Simulation summary

## gaseous PdO2, name: palladium dioxide
ωB97M-V//ωB97X-D3(BJ) results
remark: the singlet is spin-contaminated, so the true gap may differ much; a ground state's spin is unsure; spin-contaminated
electronic energy of the singlet state with respect to the triplet state: 0.14 eV